| Formula | Symmetry | Case | Theory | Remark | Result |
|---|---|---|---|---|---|
| hafnium nitride | Fm-3m, #225 | random distribution of nitrogen vacancies, 2.9 defects per 100 lattice sites, i.e. 6% of the N sublattice | r2SCAN on PBEsol geometries | - | density of states at the Fermi level 0.30 states/(eV atom) |
| β-Si3N4(0001) with 6.0 NH2 and 6.0 NH per nm² | - | C atom (in C3H9HfO3; bonded to 3 H and O; one of 3 alike) of the adsorbed product of the step N-H* + Hf(OMe)4 → N-Hf(OMe)3* + MeOH, coverage 0.67 per nm² | r2SCAN ΔSCF on r2SCAN+rVV10 geometries | its lab check passed, but had no case like this; the product may have lower forms | core-level C 1s binding energy (from the vacuum level of the adsorbate-free surface, calibrated to one measured line) 289.99 eV |
| pristine RuAl (110) facet | - | Sn atom (bonded to 3 Cl, and to Ru of the surface) of intact adsorbed SnCl4, 1.00 nm⁻² coverage | r2SCAN+rVV10 | partly dissociated, with a bond stretched by over 18%; at best metastable, as a reacted form is lower | shortest bond length Sn-Cl 2.32 Å; longest bond length Sn-Cl 2.78 Å; bond length Sn-Ru (to the surface) 2.54 Å; height above the adsorbate-free surface's top heavy atom 2.4 Å |
| InGaZnO₄ with an amorphous structure | - | O atom (neighbours Ga at 1.92 Å (which has 5 O), Zn at 1.97 Å (4 O), Zn at 2.06 Å (5 O), In at 2.18 Å (5 O)), defect-free quenched configuration #8 | r2SCAN ΔSCF | not checked against measurements; a learned potential made the glass | core-level O 1s binding-energy shift (relative to its element's mean in the defect-free film) 0.08 eV |
| initially bare α-quartz SiO2(0001), closed by siloxane bridges, after replacing 3.5 O per nm² by 2 F each | - | reaction O(surface) + F2(g) → 2 F(surface) + 1/2 O2(g), 1.44 nm² cell | rev-vdW-DF2//r2SCAN+rVV10 | not checked against measurements; a rebuilt layer, which a real surface needn't reach | mean reaction energy (from zero up to this coverage) -4.56 eV |
| a 4-atom Ru cluster on Pt(111) | - | unreacted with the surface | r2SCAN+rVV10 | this method missed its lab check; the program warned about an electronic state | energy of the heaped or upright form less the flat-lying form 1.28 eV |
| the gas-phase dissociation CuH(dmap)⁺ (rearranged) → Cu(dmap) + H⁺ | - | dmap: 1-dimethylamino-2-propoxo | ωB97M-V//ωB97X-D3(BJ) | not checked against measurements | dissociation energy at 0 K 10.58 eV |
| YRh₃B₂ | P6/mmm, #191 | r2SCAN lattice parameters and atomic positions | HSE06 hybrid DFT | - | product ρλ of resistivity and mean free path (constant mean free path, along a) 29.7 ×10⁻¹⁶ Ω m²; product ρλ of resistivity and mean free path (constant mean free path, along c) 5.72 ×10⁻¹⁶ Ω m²; product ρλ of resistivity and mean free path (constant mean free path, from the conductivity's mean over directions) 12.4 ×10⁻¹⁶ Ω m² |
| interstitial C at the metastable form of the coincidence interface of Al-terminated θ-CuAl2(001) with Ta-terminated WC-type TaN(0001) | - | 1 solute per 1.08 nm², 3:15 surface unit cell match, twist angle 15°, TaN strain 0.1% and -3.7% | DFT (PBEsol) | not checked against measurements; an idealized interface, with no sites tried inside the TaN; the clean interface may be only metastable | segregation energy from an interstitial site in bulk CuAl2 (negative if bound) (most stable site) -0.38 eV |
| homogeneous gas reaction in which Ni(CO)₃ oxidatively adds CH₄ to afford NiH(CH₃)(CO)₃ | - | - | ωB97X-D3(BJ) | a species has a lower, rearranged form; the path may end in a higher isomer of the product | reaction entropy at 298 K and 1 bar -139.3 J/(mol K); zero-point contribution to the reaction enthalpy 0.4 kJ/mol |
| loss of H⁺ from [Ru(SO₄)(H₂O)₅]⁺ to give [Ru(SO₄)(OH)(H₂O)₄] in water | - | ligand, in any protonation state: sulfate | ωB97M-V/SMD//B3LYP-D4 with 12 explicit outer waters | this method missed its lab check; the method's mean absolute error on like measurements is 1.6 log units; a structure keeps a stray imaginary mode | pKa at 25 °C 3.3; standard Gibbs energy of reaction at 25 °C 18.9 kJ/mol |
| interstitial F at the Σ11 (113)[1-10] symmetric tilt grain boundary in fluorite CoSi2 | - | boundary loaded with 2.13 solute atoms per nm² | r2SCAN + Landauer transport | this method missed its lab check on pure metals' clean boundaries; may not be converged | specific resistance added to the clean boundary's -0.28 fΩ m²; specific resistance 1.71 fΩ m²; mean electron reflection probability 57.8 %; Landauer conductance per area 0.3386 ×10¹⁵ S/m² |